First-principles data

gas-phase dissociation Pt(CO)3(NMe3) → Pt(CO)3 + NMe3 / ωB97M-V//ωB97X-D3(BJ) (remark: not checked against measurements) / bond cleavage energy at 0 K: 0.39 eV
gas-phase abstraction Cu(Me-amd) + CH3 → Cu(CH3NC(CH3)NCH2) + CH4, Me-amd: N,N'-dimethylacetamidinate / ωB97X-D3(BJ) / Hirshfeld charge of Cu in the first product: 0.34 e / d(C–H) of the new bond in the second product: 1.10 Å / Mayer bond order between the newly bonded C and H atoms in the second product: 1.00 / charge on the carbon centre in the second product by Hirshfeld partitioning: -0.17 e
amorphous indium gallium oxide with an atomic In:Ga ratio of 2:1, In atom (bonded to 6 O; 3.84 Å from the defect) at an O vacancy holding one H (charge -1; as H on metal; the missing O was bonded to 1 In and 2 Ga; nearest metals In at 1.5 Å, Ga at 2.1 Å, Ga at 2.1 Å, In at 3.2 Å and Ga at 3.4 Å) / HSE06 on r²SCAN geometries (remark: such values missed their lab check, which had only other elements; a learned potential made the glass; the structure isn't a minimum in HSE06; it may ionize in a larger cell; metals trap two of the electrons, and in HSE06 such forms are almost never as stable as charge +1) / C_Q (e²qQ/h) of ¹¹⁵In: 351 MHz
fluorinated m-HfO2(001), 7.6 bridging F nm⁻², after an uptake of 5.7 HF nm⁻², 1.05 nm^2 surface supercell / RPBE//r²SCAN+rVV10 (remark: a rebuilt layer, which a real surface needn't reach; the starting surface has a lower form) / change in the vacuum level from the unmodified surface, with potentials aligned deep in the slab: -0.12 eV
β-Si3N4(0001) surface with 6.0 Cl atoms and 6.0 NH groups per nm², etch step (*N)2(*NH)SiCl + H2O(g) → (*N)(*NH)SiCl(OH) + *NH (H2O breaking the Si-N back bond (to *N)), supercell cross-section 1.50 nm² / HSE06-D3(BJ)//r²SCAN+rVV10 with a CCSD(T) cluster correction (remark: not checked against measurements) / reactant adsorption energy (negative if bound): -0.14 eV / energy change on forming the product from the separated reactants: 0.62 eV
a single Cu adatom on one layer of pseudomorphic Ru on Pt(111) / RPBE (remark: not checked against measurements; the added element's arrangement is assumed) / lowest hopping diffusion barrier: 0.156 eV
bare RuAl(110) surface, ordered monolayer of the carboxylic acid C7H5F9O2 (R-COOH → RCOO* + ½ H2, R = 1H,1H,2H,2H-perfluorohexyl), 2.28 molecules/nm², 2 per cell / rev-vdW-DF2 (remark: not checked against measurements; r2SCAN+rVV10's magnetism here may be an artefact) / monolayer formation energy per molecule from the uncoated substrate and the vapor (negative values favorable): -1.69 eV / grafting energy per unit area from the vapour onto the ungrafted surface (negative = favourable): -3.9 eV/nm² / substrate workfunction (WF) before SAM deposition: 4.95 eV
second transition state in the aqueous cleavage of the Si-O bond of Si(CH3)2(OH)-OSi(OH)3 (a cluster model of a low-k organosilicate) by F⁻ with NH4⁺, 3 further explicit waters, etchant at 1 mol/L, its parts already together, associative path; at this point: Si-O breaks and H transfer / B3LYP-D4/C-PCM / length of the Si–O bond to the leaving group: 2.377 Å / magnitude of the unstable-mode frequency: 108 1/cm
added In atom in a-CaMgSi2O6, q = +1, mean over supercells / DD-PBE0 on r²SCAN geometries (remark: not checked against measurements; a learned potential made the glass; a lower path may be missing) / activation barrier for moving 10 Å from the ground-state site: 2.27 eV
bare β-Ga2O3(010), Cl atom (bonded to 2 Ga of the surface) of reacted SiMe3Cl (split into C3H9Si (on O) and Cl (on Ga)), coverage 0.73 per nm² / HSE06 ΔSCF on r²SCAN+rVV10 geometries (remark: not checked against measurements; the surface is metastable, as it has a lower form; other products may be lower) / core-level shift (CLS) of Cl 2p3/2 with respect to Cl bound to Si in the free chlorotrimethylsilane molecule: 0.07 eV
CoCl2 (10-14), reaction Co(OH)* + Cl* → Co vacancy + CoCl(OH)(g) at a top Co atom (originally bonded to 5 Cl), 1.49 nm^2 surface supercell / rev-vdW-DF2//r²SCAN+rVV10 (remark: not checked against measurements) / desorption energy (E_des) of the etch product: 2.42 eV
RuSi (ruthenium monosilicide) (Pm-3m), Al diffusion by exchange with a vacancy, on the Ru sublattice, in a pair with one Ru vacancy / r²SCAN (remark: not checked against measurements; an upper bound; activation energies built on it missed their lab check) / Em (3D): 3.92 eV / maximum saddle-point energy of the dopant-moving jumps, with the lowest dopant–vacancy pair as zero: 1.40 eV
gaseous TaH3(CH3CH2O)Cp / ωB97X-D3(BJ) / molecular dipole moment: 3.10 D
bare bixbyite In2O3(111), Cl atom (bonded to 2 In of the surface) of reacted BCl3 (split into BCl2 (on O) and Cl (on In)), coverage 0.56 per nm² / r²SCAN+rVV10 (remark: other products may be lower) / d_min(Cl_ads–In_surf): 2.64 Å / largest Cl(adsorbate)–In(surface) bond distance: 2.81 Å / z coordinate relative to the highest non-hydrogen atom of the slab without adsorbate: 0.8 Å
Si at the C site near the SiO2/polar 4H-SiC interfaces, model no. 3, 3.0 Å into 4H-SiC from interface 2 (C face, (000-1), 4H-SiC/SiO2), site bonded to 4 Si / HSE06 (remark: one site in one model) / total spin magnetisation in charge state +2: 2 Bohr magnetons / distance from the Si atom to its nearest bonded neighbor, C, in the +2 charge state: 1.846 Å / q_IAO(Si), charge state +2: 0.36 e / highest Hirshfeld atomic spin density, on Si, q = +2: 0.51 Bohr magnetons
amorphous InGaZnO4 with a surface OH density of 6.9 nm⁻², reaction O-H* + InEt3 → O-InEt2* + C2H6 (first ligand exchange), slab area 1.16 nm² per cell / r²SCAN+rVV10 (remark: one patch of a glass that a learned potential made) / ε_HOMO of the product slab relative to the vacuum level after removal of any volatile product: -5.68 eV / lowest unoccupied eigenvalue of the final-state slab (E_vac = 0, any gas-phase product removed): -3.84 eV / shift in the cell's dipole toward the vacuum after the step and purge of any gaseous product, referenced to the pre-step surface: 0.10 e Å
monoclinic ZrO2 (P21/c), Tc on Zr's site, charge 0, spin 3/2, about C1 symmetry, nucleus: O with 1 Tc at 1.97 Å and 2 Zr at 2.09 to 2.11 Å, 1.97 Å from the atom with the most spin / HSE06 / smallest-magnitude principal value of the ¹⁷O hyperfine tensor: -1.91 MHz / intermediate-magnitude principal value of the ¹⁷O hyperfine tensor: 4.73 MHz / largest-magnitude principal value of the ¹⁷O hyperfine tensor: -6.39 MHz / core contribution to the ¹⁷O Fermi contact term: 2.17 MHz
amorphous gallium zinc oxide with an atomic Ga:Zn ratio of 1:5, O atom (bonded to 4 Zn at 1.92 to 2.00 Å) (the higher in coupling of 2 such), defect-free, melt-quenched sample 7 / HSE06 on r²SCAN geometries (remark: such values missed their lab check; a learned potential made the glass) / C_Q (e²qQ/h) of ¹⁷O: 4.18 MHz
amorphous indium zinc oxide with an atomic In:Zn ratio of 1:5, O atom (bonded to 4 Zn; 3.52 Å from the defect) at an O vacancy with one H 2.7 Å away (charge -1; as H on metal; the missing O was bonded to 4 Zn; the metals nearest to the vacant site are Zn at 1.6 Å, Zn at 1.7 Å, Zn at 1.7 Å, Zn at 2.8 Å and Zn at 3.1 Å) / LAK on r²SCAN geometries (remark: such values missed their lab check; a learned potential made the glass; metals trap two of the electrons, and in HSE06 such forms are almost never as stable as charge +1) / C_Q (e²qQ/h) of ¹⁷O: 1.37 MHz
p(2×2) buckled-dimer reconstruction of clean Si(100), band of the Si-N stretch of N bonded to two C and Si (mixed with the N-C stretch of CH3 bonded to N; one mode per cell) at the reacting site after the step Hf(NEtMe)4 → Hf(NEtMe)3* + NEtMe*, supercell cross-section 1.2 nm² / PBEsol (remark: the product may have lower forms) / harmonic vibrational frequency: 657 1/cm
single W atom inserted into an organosilicate glass network (SiCOH) with a 2:3 ratio of methyl groups to Si atoms, mean of per-cell minimum-energy sites / PBEsol on r²SCAN geometries (remark: not checked against measurements; the glass is a bond-switching model; this method may prefer other sites) / E(+1/0) - E_VBM: 2.03 eV
one F atom on free-standing monolayer 1H-WSe2 with one Se vacancy in the upper face, at the transition state for passing through / r²SCAN+rVV10 (remark: bonds of the sheet break open) / calculated Γ-point energy gap Eg in a supercell with 80 sheet atoms: 0.79 eV
aqueous conversion of [Cu(H2PO4)2(H2O)]⁻ (trigonal planar, singlet, ligand bound by 2 phosphoryl O, protonated at phosphoryl O ×4) to [Cu(H2PO4)2]⁻ (linear, singlet, ligand bound by 2 phosphoryl O, protonated at phosphoryl O ×4), balanced by liquid water; ligand, in any protonation state: phosphate / ωB97M-V/SMD//B3LYP-D4 with no outer waters (remark: not checked against measurements) / ΔG° at 25 °C: 3.7 kJ/mol
a 6-layer stack of MoS2 in AbA BcB AbA BcB CaC AbA stacking, sites lettered from the bottom, anions in capitals / HSE06 on r²SCAN+rVV10 geometries (remark: not checked against measurements) / absolute Γ-point VBM position (referenced to the vacuum above): -5.833 eV / projected weight of the highest-energy valence band state on layer 1 from the bottom: 1 % / projected weight of the highest-energy valence band state on layer 2 from the bottom: 6 % / projected weight of the highest-energy valence band state on layer 3 from the bottom: 15 % / projected weight of the highest-energy valence band state on layer 4 from the bottom: 31 % / projected weight of the highest-energy valence band state on layer 5 from the bottom: 36 %
Ru(acac)2(CO)2 adsorbed on Ru(0001) precovered with 5.7 CO per nm², 1.59 nm² cell, acac: acetylacetonate / rev-vdW-DF2 (remark: this method missed its lab check on clean surfaces) / adsorption energy E_ads (negative = bound): -2.96 eV / shift in adsorption energy vs. the clean surface (positive if weaker): -0.07 eV
antipolar orthorhombic (Pbca) ZrO2 with Sr on 6.25% of the cation sites and compensating vacancies on 3.12% of the O sites, clamped to the polar phase's (111) plane at +2% biaxial strain, in its own lowest orientation, one quasi-random Zr30Sr2O62 cell / r²SCAN (remark: not checked against measurements) / energy difference ΔE w.r.t. the monoclinic (m) film: -19.3 meV per formula unit
Si3H8* + I* → SiH3SiH2SiH2* + HI* on the Si-terminated (10-11) surface of hexagonal MoSi2 / harmonic transition-state theory on rev-vdW-DF2 (remark: this method missed its lab check on barriers; the surface itself rearranges; the barrier may be too low, as DFT didn't follow the whole path) / log₁₀(k1/s⁻¹), forward step, per site with θ = 1 for each adsorbed reactant, T = 200 °C: -1.1 / log₁₀(k1/s⁻¹), forward step, per site with θ = 1 for each adsorbed reactant, T = 300 °C: 1.1 / log₁₀(k1/s⁻¹), forward step, per site with θ = 1 for each adsorbed reactant, T = 400 °C: 2.6
decomposition AlH2(CH3)* → AlH2* + CH3* on θ-CuAl2(101) with Al/Cu termination / rev-vdW-DF2 (remark: this method puts whole depositions too far uphill) / ΔE_rxn (species adsorbed separately): 0.26 eV
Cu (copper) (Fm-3m), random distribution of Hf on the Cu sublattice, c = 12.0/100 per lattice site, no phonons, direction-averaged / r²SCAN + Kubo-Greenwood on PBEsol geometries / residual (zero-temperature) resistivity: 106 uOhm cm / specific residual resistivity of the defects ρ0/c: 8.8 μΩ cm per % of sites
clean cubic TaN(100) in a distorted geometry, surface Ta atom (bonded to 5 N, and to Cl of the adsorbate; 0.5 Å below the adsorbate-free surface's top heavy atom) beside reacted SiH3Cl (split into SiH2 (on N and Ta), H (on Ta) and Cl (on Ta)), adsorption density 0.65 nm⁻² / r²SCAN on r²SCAN+rVV10 geometries (remark: the thin slab distorts; the surface is metastable, as it has a lower form; other products may be lower) / Bader charge on Ta in the ground state: 1.89 e / Bader charge on core-ionised Ta, counting the hole's positive charge: 1.37 e
isolated ZnO(0001) slab of 6 cation planes built from the P6_3mc wurtzite phase, 2×2 slab, positive and negative faces covered with OH⁻ and H⁺, respectively, at 4 per 36 Å² each / r²SCAN on r²SCAN+rVV10 geometries (remark: not checked against measurements; unsure, as the film's gap is nearly or fully closed in r2SCAN+rVV10; without spin, though a triplet is lower in r2SCAN+rVV10; includes the effect of the field from its faces' net charge; the bare film is only metastable) / reaction energy ΔE per +/− charge pair deposited on the surfaces of the adsorbate-free slab, with H2O as reactant (negative if downhill): -0.767 eV
antiparallel bilayer of H-WTe2 in AbA AcA stacking, stacking listed bottom to top, anions in uppercase / rev-vdW-DF2 (remark: not checked against measurements; sensitive to the choice of valence shells) / total energy referenced to the AbA BaB-stacked structure: 101.59 meV per unit cell / vertical distance between the nearest atomic planes of adjacent layers: 4.140 Å